Calculated properties

compound, case, functional, result
first transition state in the aqueous cleavage of the Ti-O bond of Ti(OSiH3)2(OH)-OSiH3 (a cluster model of a silicate of Ti) by F⁻, "3 further explicit waters, etchant at 1 mol/L, a path on which the metal first binds the new group; at this point: Ti-F forms", ωB97M-V/SMD//B3LYP-D4, "Ti-O Wiberg bond order (bond to the leaving group) 0.97; intrinsic atomic orbital (IAO) charge on the Ti center 1.49 e; intrinsic atomic orbital (IAO) charge of the departing oxygen -0.86 e; WBI(Ti–F, forming) 0.06"
first transition state in the aqueous cleavage of the Ti-O bond of TiF3-OSi(OH)3 (a cluster model of a silicate of Ti) by H2O2 (keeping its O-O bond), "3 further explicit waters, etchant at 1 mol/L, a path on which the metal first binds the new group; at this point: Ti-O forms", ωB97M-V/SMD//B3LYP-D4, "Ti-O Wiberg bond order (bond to the leaving group) 1; intrinsic atomic orbital (IAO) charge on the Ti center 1.65 e; intrinsic atomic orbital (IAO) charge of the departing oxygen -0.86 e; WBI(Ti–O, forming) 0.04"
aqueous-phase Ti(OH)F₂-OTi(OH)₃, "bond at the dash intact, prior to any attack", ωB97M-V/SMD//B3LYP-D4, Ti-O Wiberg bond order (bond to the leaving group) 1.11; intrinsic atomic orbital (IAO) charge on the Ti center 1.63 e; intrinsic atomic orbital (IAO) charge of the departing oxygen -0.73 e; HOMO energy -11.644 eV; LUMO energy (may be a diffuse state) 0.278 eV
"INT1 for aqueous H₂O₂-mediated Ti–O cleavage in Ti(OH)₂F–OTi(OH)₃ (TiO₂ cluster model), with the O–O bond of H₂O₂ unbroken", "3 further explicit waters, etchant at 1 mol/L, a path on which the metal first binds the new group; at this point: with the bond whole and a new group other than water on the metal", ωB97M-V/SMD//B3LYP-D4, Ti-O Wiberg bond order (bond to the leaving group) 1.24
third transition state in the aqueous cleavage of the Ti-O bond of Ti(OH)3-OTi(OH)3 (a cluster model of TiO2) by oxalic acid, "3 further explicit waters, etchant at 1 mol/L, a path on which the metal first binds the new group; at this point: Ti-O breaks", ωB97M-V/SMD//B3LYP-D4, Ti-O Wiberg bond order (bond to the leaving group) 0.14; intrinsic atomic orbital (IAO) charge on the Ti center 1.51 e; intrinsic atomic orbital (IAO) charge of the departing oxygen -0.64 e